Calculated properties

cubic Ni6BSn2 [Fm-3m]; MACE-MPA-0 (machine-learned potential) (remark: without LO-TO splitting); maximum zone-center phonon frequency (no LO-TO splitting): 557 cm^-1
monoclinic AuAsTe [C2/m], (100)-oriented surface, 17.7 Å film; DFT-r2SCAN; E_surf: 0.3 J/m^2
orthorhombic La2Pt4AlSi3 [C222], neutral vacant platinum site (VPt) (site 3 of 3), 30-atom cell; DFT-r2SCAN; average displacement of first-nearest-neighbor atoms away from the defect site: 0.026 angstrom; maximum host-atom displacement: 0.197 angstrom
tetragonal Cs3NaS2 [P-4m2]; WC; calculated energy band gap: 1.8 eV
trigonal ZrNb3Al2C2 [P3m1], (11-20)-oriented surface, 6.3 Å film; DFT-PBEsol; vacuum work function: 3.4 eV
Cu3SbS4 [Pmn21], Bi substituting for Sb, 1 in 4; DFT-PBEsol; energy of substitution: -0.1 eV
Hf4Zr2VSb2 [Amm2]; DFT-HSE06; calculated energy band gap: 0.0 eV
orthorhombic SrHOI [Pnma], (010)-oriented surface, 10.5 Å film; PBEsol+D3(BJ) (remark: doubtful: it includes the strain energy of another functional's geometry); E_surf: 0.7 J/m^2